{"formula": "Pnma SrCO3(101) on Pnma NdBO3(101)", "xc": "r2SCAN+rVV10", "interface separation energy [J m⁻²]": 1.73, "shortest interfacial contact distance [Å]": 2.48, "interfacial dipole shift [eV]": -0.209}
{"formula": "BaSnO3 (100) (Pm-3m) with a MgH2 (100) (P4_2/mnm) overlayer", "xc": "r2SCAN+rVV10", "interface separation energy [J m⁻²]": 1.47, "shortest interfacial contact distance [Å]": 1.82, "interfacial dipole shift [eV]": 0.993}
{"formula": "SrF2 (110) (Fm-3m) with a SrMg (110) (Pm-3m) overlayer", "xc": "r2SCAN+rVV10", "remark": "this method failed a lab check: work of separation", "interface separation energy [J m⁻²]": 0.890}
{"formula": "BeTe (110) (F-43m) with a BaZrO3 (100) (Pm-3m) overlayer", "xc": "r2SCAN+rVV10", "interface separation energy [J m⁻²]": 0.297, "shortest interfacial contact distance [Å]": 3.28, "interfacial dipole shift [eV]": 0.175}
{"formula": "P63mc GaN(10-10) on P21 Te2O5(001)", "xc": "r2SCAN+rVV10", "interface separation energy [J m⁻²]": 1.24, "shortest interfacial contact distance [Å]": 1.88, "interfacial dipole shift [eV]": -0.558}
{"formula": "GaN (11-20) (P6_3mc) with a V (110) (Im-3m) overlayer, coincidence cell 2", "xc": "r2SCAN+rVV10", "remark": "this method failed a lab check: work of separation", "interface separation energy [J m⁻²]": 3.84}
{"formula": "BaGeO3 (001) (P2_12_12_1) with a GaF3 (11-20) (R-3c) overlayer", "xc": "r2SCAN+rVV10", "interface separation energy [J m⁻²]": 0.953, "shortest interfacial contact distance [Å]": 1.89, "interfacial dipole shift [eV]": 3.86}
{"formula": "In6WO12 (0001) (R-3) with a CaO2H2 (0001) (P-3m1) overlayer", "xc": "r2SCAN+rVV10", "interface separation energy [J m⁻²]": 0.415, "shortest interfacial contact distance [Å]": 1.74, "interfacial dipole shift [eV]": -1.61}
{"formula": "BaMg2P2 (10-11) (P-3m1) with a Mo2N (001) (I4_1/amd) overlayer", "xc": "r2SCAN+rVV10", "remark": "this method failed a lab check: work of separation", "interface separation energy [J m⁻²]": 1.29}
{"formula": "GeAsSe (001) (Pnna) with a NaF (100) (Fm-3m) overlayer", "xc": "r2SCAN+rVV10", "interface separation energy [J m⁻²]": 0.198, "shortest interfacial contact distance [Å]": 3.10, "interfacial dipole shift [eV]": -0.237}
{"formula": "SrS (100) (Fm-3m) with a Si3Ge (210) (P-4m2) [diamond structure (310)] overlayer", "xc": "r2SCAN+rVV10", "interface separation energy [J m⁻²]": 0.587, "shortest interfacial contact distance [Å]": 2.29, "interfacial dipole shift [eV]": 1.72}
{"formula": "CsPbCl3 (100) (Pm-3m) with a NaBr (100) (Fm-3m) overlayer", "xc": "r2SCAN+rVV10", "interface separation energy [J m⁻²]": 0.340, "shortest interfacial contact distance [Å]": 2.98, "interfacial dipole shift [eV]": 0.205}
{"formula": "La2Si2O7 (011) (P2_1/c) with a Si (100) (Fd-3m) overlayer, coincidence cell 2", "xc": "r2SCAN+rVV10", "interface separation energy [J m⁻²]": 0.965, "shortest interfacial contact distance [Å]": 1.72, "interfacial dipole shift [eV]": 2.78}
{"formula": "GaSb (110) (F-43m) with an YPt2 (110) (Fd-3m) overlayer", "xc": "r2SCAN+rVV10", "remark": "this method failed a lab check: work of separation", "interface separation energy [J m⁻²]": 1.98}
{"formula": "OsSb2 (110) (Pnnm) with a BaS (100) (Fm-3m) overlayer", "xc": "r2SCAN+rVV10", "interface separation energy [J m⁻²]": 0.560, "shortest interfacial contact distance [Å]": 2.66, "interfacial dipole shift [eV]": -1.18}
{"formula": "La (0001) (P6_3/mmc) with a Ca (111) (Fm-3m) overlayer", "xc": "r2SCAN+rVV10", "interface separation energy [J m⁻²]": 1.28, "shortest interfacial contact distance [Å]": 3.55, "ΔΦ (Ca relative to La) [eV]": -0.185}
{"formula": "TlBiS2 (0001) (R-3m) with a Li2S (111) (Fm-3m) overlayer", "xc": "r2SCAN+rVV10", "interface separation energy [J m⁻²]": 0.241, "shortest interfacial contact distance [Å]": 2.80, "interfacial dipole shift [eV]": -0.504}
{"formula": "GeO2 (100) (P4_2/mnm) with a Pt (111) (Fm-3m) overlayer", "xc": "r2SCAN+rVV10", "remark": "this method failed a lab check: work of separation", "interface separation energy [J m⁻²]": 0.740}
{"formula": "F-43m GaP(110) on F-43m SiC(110)", "xc": "r2SCAN+rVV10", "interface separation energy [J m⁻²]": 2.42, "shortest interfacial contact distance [Å]": 1.89, "interfacial dipole shift [eV]": -0.255}
{"formula": "GaSb (100) (F-43m) with a ZrTe3 (001) (P2_1/m) overlayer", "xc": "r2SCAN+rVV10", "remark": "this method failed a lab check: work of separation", "interface separation energy [J m⁻²]": 0.391}
{"formula": "CuAlTe2 (110) (I-42d) with an Au (110) (Fm-3m) overlayer", "xc": "r2SCAN+rVV10", "remark": "this method failed a lab check: work of separation", "interface separation energy [J m⁻²]": 1.24}
{"formula": "Fm-3m PbS(100) on I-42d ZnSnAs2(100)", "xc": "r2SCAN+rVV10", "interface separation energy [J m⁻²]": 0.768, "shortest interfacial contact distance [Å]": 2.49, "interfacial dipole shift [eV]": -0.810}
{"formula": "Ba3MgNb2O9 (11-20) (P-3m1) with a CdS (110) (F-43m) overlayer", "xc": "r2SCAN+rVV10", "interface separation energy [J m⁻²]": 0.930, "shortest interfacial contact distance [Å]": 2.22, "interfacial dipole shift [eV]": 0.943}
{"formula": "P63/mmc Ru(10-10) on I4/mmm Cs2HgO2(001)", "xc": "r2SCAN+rVV10", "remark": "this method failed a lab check: work of separation", "interface separation energy [J m⁻²]": 1.13}